Crystal, Case, Theory, Remark, Result
a-SiO2 with an OH site density of 4.1 sites/nm², "reaction O-H* + MoO2Cl2 → O-MoO2Cl* + HCl at a full inhibitor layer of dichlorodimethylsilane (bound by SiMe2Cl2 + H* → SiC2H6Cl* + HCl; 2.8 per nm²), less one molecule per cell,, 1.45 nm² cell", ωB97M-V//r²SCAN+rVV10, not checked against measurements; one patch of a glass that a learned potential made; the slab has a lower form, ETS − E(separated reactants) 0.29 eV; surface reaction barrier starting from the adsorbed state 1.01 eV; reaction energy from the separated reactants to the adsorbed products -0.29 eV; ΔEr for non-interacting reactants going to non-interacting products -0.10 eV
amorphous Si3N4 with surface densities of 4.3 NH2 and 4.3 NH per nm², "reaction N-H* + MoCl5 → N-MoCl4* + HCl at a full inhibitor layer of trichloro(propyl)silane (bound by Si(nPr)Cl3 + H* → SiC3H7Cl2* + HCl; 2.6 per nm²), less one molecule per cell,, 1.16 nm² cell", rev-vdW-DF2//r²SCAN+rVV10, "not checked against measurements; from a constrained structure, not a true saddle; its edge-sharing tetrahedra may be unusually reactive; one patch of a glass that a learned potential made; the slab has a lower form", "ETS − E(separated reactants) 0.58 eV; surface reaction barrier starting from the adsorbed state 1.12 eV; shift of the transition-state energy by the inhibitor, inhibited less uninhibited surface, each at its best site 1.42 eV"
a-Al2O3 with an OH site density of 7.2 sites/nm², "reaction [C2H5O]* + Mo(NtBu)2(NMe2)2 → NMe2* + [C2H5O]Mo(NtBu)2(NMe2) (Mo(NtBu)2(NMe2)2 = bis(tert-butylimido)bis(dimethylamido)molybdenum) at a full inhibitor layer of ethanol (bound by EtOH + OH* → C2H5O* + H2O; 5.4 per nm²), 1.11 nm² cell", rev-vdW-DF2//r²SCAN+rVV10, "not checked against measurements; from a constrained structure, not a true saddle; one patch of a glass that a learned potential made; the constraint may raise the top; the products lie above the transition state; the slab has a lower form", ETS − E(separated reactants) 1.27 eV
bare (110) face of tungsten, "reaction HfCp(NMe2)3 → Hf(C5H5)(NMe2)2* + NMe2* (HfCp(NMe2)3 = (cyclopentadienyl)tris(dimethylamido)hafnium) at a full inhibitor layer of methanethiol (bound by MeSH → CH3S* + ½ H2; 8.1 per nm²), 1.48 nm² cell", rev-vdW-DF2//r²SCAN+rVV10, "not checked against measurements; a surface atom is drawn up, over an unknown barrier; from a constrained structure, not a true saddle", "ETS − E(separated reactants) 5.16 eV; surface reaction barrier starting from the adsorbed state 5.78 eV; shift of the transition-state energy by the inhibitor, inhibited less uninhibited surface, each at its best site 7.54 eV"